At the HSE06 hybrid DFT level, W<sub>i</sub> in Si<sub>2</sub>CN<sub>4</sub> (space group #41) shows a nearest-neighbour distance d<sub>NN</sub> of W (neighbour: N), charge +3 of 2.01 Å, a nearest-neighbour distance d<sub>NN</sub> of W (neighbour: N), charge +2 of 1.98 Å, a nearest-neighbour distance d<sub>NN</sub> of W (neighbour: N), charge +1 of 1.99 Å, a nearest-neighbour distance d<sub>NN</sub> of W (neighbour: N), charge 0 of 2.03 Å, a nearest-neighbour distance d<sub>NN</sub> of W (neighbour: C), charge -1 of 2.08 Å and a nearest-neighbour distance d<sub>NN</sub> of W (neighbour: C), charge -3 of 2.08 Å.